Simulation summary

- gas-phase reaction Al(CH3CH(CH3)O)(CH3)2 + HOSiH2OSiH2OH → Al(OSiH2OSiH2OH)(CH3CH(CH3)O)(CH3) + CH4, second reactant: a molecular model of a pair of neighbouring silanols; surface modeled: silica: transition-state theory with Eckart tunneling on PW6B95-D3(BJ)//ωB97X-D3(BJ) (remark: not checked against measurements; a proton relay through the neighboring OH wasn't searched, and can be far lower; overstated, as the saddle lies below the reactants) common logarithm of the high-pressure limiting rate coefficient in cm³ molecule⁻¹ s⁻¹ at 100 °C -10.5, common logarithm of the high-pressure limiting rate coefficient in cm³ molecule⁻¹ s⁻¹ at 200 °C -12.0, common logarithm of the high-pressure limiting rate coefficient in cm³ molecule⁻¹ s⁻¹ at 300 °C -13.0, common logarithm of the high-pressure limiting rate coefficient in cm³ molecule⁻¹ s⁻¹ at 400 °C -13.7
- InGaZnO4 (amorphous, quench rate = 270 K/ps), O atom (neighbours Ga at 1.87 Å (which has 3 O), In at 2.09 Å (5 O), In at 2.13 Å (6 O); 2.33 Å from the defect) at an O vacancy (charge +1; the missing O was bonded to 2 In and 1 Ga; nearest metals Ga at 1.3 Å, In at 2.3 Å, In at 3.0 Å, Zn at 3.1 Å and Zn at 3.6 Å): DFT-r2SCAN (remark: not checked against measurements; a learned potential made the glass; it may ionize in a larger cell; this form is never the stable one in HSE06) isotropic hyperfine interaction constant of the ¹⁷O nucleus -60.9 MHz, ¹⁷O hyperfine principal value (smallest in magnitude) -53.1 MHz, principal value of A(¹⁷O) with the second-largest magnitude -53.7 MHz, oxygen-17 principal hyperfine parameter A of largest magnitude -75.7 MHz
- dissociation of adsorbed TiNI3 into adsorbed TiNI2 and I on the N/Ti-terminated TiN(100) surface: harmonic transition-state theory on rev-vdW-DF2 (remark: this method missed its lab check on barriers) log10(kf/s⁻¹) at 200 °C 9.1, log10(kf/s⁻¹) at 300 °C 9.7, log10(kf/s⁻¹) at 400 °C 10.1, base-10 logarithm of the per-site reverse rate constant in s⁻¹ at 300 °C and unit coverages 10.1
- C2/m β-Ga2O3 as a free-standing (010) film of 10 cation layers, indices based on a 12.2 × 3.0 × 5.8 Å unit cell, F substituted for 2 O per 69 Å² on each face, 2 F per O removed: r2SCAN+rVV10 (remark: not checked against measurements) avg. O bond length (O CN = 3, higher-E_vac side) 1.93 Å, mean atoms-in-molecules (AIM) charge per O atom bonded to 3 cations at the face whose vacuum level lies higher -1.25 e